rev-vdW-DF2//r²SCAN+rVV10 gives the reaction O-ZrCl3* + H2O → O-ZrCl2(OH)* + HCl (co-reactant's ligand exchange; following O-H* + ZrCl4 → O-ZrCl3* + HCl; the grafted Zr is bonded to one O and one OH of the surface) on amorphous InGaZnO4 with 6.9 OH per nm² (1.16 nm² cell) (remark: not checked against measurements; one patch of a glass that a learned potential made; the reference surface relaxed to a lower form) a reactant adsorption energy (negative if bound) of -0.88 eV and an overall reaction energy at the best site found, separated reactants to separated products of 0.31 eV.

r²SCAN on r²SCAN+rVV10 geometries predicts that the reaction Si-O + H2S → Si-SH + H-O of one molecule with one Si-O bond in SiO$_{2}$ (amorphous) (lowest-lying among such bonds considered) (remark: barely checked against measurements; a learned potential made the glass; probably about 0.2 eV too low, to judge by coupled cluster on molecules) has a reaction barrier measured from the free molecule and the empty glass of 1.32 eV.